First-principles data

Sn3C2Ge [P3m1] by PBEsol → electronic density of states near the Fermi level (within about 0.4 eV) 0.206 states/eV per atom
InSb (indium antimonide) [Cmcm], substitutional Zn on the In site (next to 6 Sb), 1/12 substitution by r²SCAN+SOC → electronic density of states near the Fermi level (within about 0.4 eV) 0.365 states/eV per atom
Zr4CN3 [R-3m], neutral N-on-C antisite, 32-atom cell by LDA → electronic density of states near the Fermi level (within about 0.4 eV) 0.285 states/eV per atom
FeMnO6Sb2 [R3] by PBEsol (remark: not the ground state; doubtful) → electronic density of states near the Fermi level (within about 0.4 eV) 0.372 states/eV per atom, electron spin polarization in an energy window around EF -87.30 %